Calculated properties

Task: estimate the r²SCAN on HSE06 geometries result for an O_P-Si_Ga pair in 3C-GaP (charge -1, spin 1/2, about C1 symmetry, nucleus: P with 4 Ga at 2.35 to 2.57 Å, 5.22 Å from the atom with the most spin) (remark: this charge is never the stable one; the isotropic part lacks core polarization).
Answer: isotropic hfcc a(³¹P) 303 MHz and ³¹P anisotropic hyperfine coupling constant b (A∥ = a + 2b) 9.79 MHz